According to r2SCAN+rVV10, the reaction Si(OEt)4 → Si(OEt)3* + OEt* (dissociative adsorption) on bare Si(100), with buckled dimers (p(2×2)) (1.18 nm² cell) (remark: not checked against measurements) has a reactant E_ad (negative for exothermic adsorption) of -1.68 eV, a reaction energy ΔE (separated reactants → product) of -2.73 eV and a ΔE from the isolated reactants to the product at the lowest-energy site found of -2.82 eV.
At the HSE06-D3(BJ)//r2SCAN+rVV10 with a CCSD(T) cluster correction level, the reaction O-SiCl3* + OH → O-SiCl2(OH)* + Cl (ligand's substitution by a radical; following O-H* + SiCl4 → O-SiCl3* + HCl; the grafted Si is bonded to one O of the surface) on α-cristobalite SiO2(101) with 4.9 single silanols per nm² (1.63 nm² cell) (remark: not checked against measurements) shows a reactant E_ad (negative for exothermic adsorption) of -0.03 eV, a reaction energy with reactants and products at infinite separation of -1.04 eV, a relative energy of the adsorbed product state before desorption (separated reactants = 0) of -1.33 eV and an energy cost of releasing the product molecule from the surface into the gas phase of 0.28 eV.
At the HSE06-D3(BJ)//r2SCAN+rVV10 level, the etch step (*N)2SiF2 + HCl(g) → (*N)SiClF2 + *NH (HCl breaking the Si-N back bond; once the site has reacted with 1 HF) on amorphous Si3N4 surface terminated with 4.3 NH2 and 4.3 NH per nm² (Si center, neighbors before reaction F (1.59 Å), F (1.60 Å), N (1.71 Å) and N (1.73 Å), scission of the 1.71 Å bond, 1.16 nm² cell) (remark: not checked against measurements; a proton is already shared or passed in the adsorbed state; one patch of a glass that a learned potential made; one site of one small amorphous model; the surface is metastable, as it has a lower form) shows an initial-state adsorption energy E_ad (negative for binding) of -1.01 eV.
At the RPBE//r2SCAN+rVV10 level, the reaction O-H* + BCl3 → O-BCl2* + HCl (first ligand exchange) on hydroxylated monoclinic HfO2(001), with 7.6 bridging OH per nm² (slab area 1.06 nm² per cell) (remark: not checked against measurements) shows a reactant E_ad (negative for exothermic adsorption) of -0.54 eV, a reaction energy with reactants and products at infinite separation of -0.79 eV, a relative energy of the adsorbed product state before desorption (separated reactants = 0) of -0.74 eV and an energy cost of releasing the product molecule from the surface into the gas phase of -0.04 eV.
According to rev-vdW-DF2//r2SCAN+rVV10, the etch step (*Ge)3GeF + H2O(g) → (*Ge)2GeF(OH) + *GeH (H2O breaking the Ge-Ge back bond) on Ge(111) with every top Ge atom bearing a single F (1.25 nm^2 surface supercell) (remark: not checked against measurements) has a binding energy of the reactant on the surface before reaction (negative if bound) of -0.46 eV and a reaction energy relative to the separated reactants of 0.58 eV.
According to r2SCAN+rVV10, the reaction SiH2Cl2 → SiH2Cl* + Cl* (dissociative adsorption) on bare α-Al2O3(0001) (slab area 1.37 nm² per cell) (remark: not checked against measurements) has a reactant E_ad (negative for exothermic adsorption) of -0.95 eV, a reaction energy ΔE (separated reactants → product) of -1.93 eV and a ΔE from the isolated reactants to the product at the lowest-energy site found of -2.44 eV.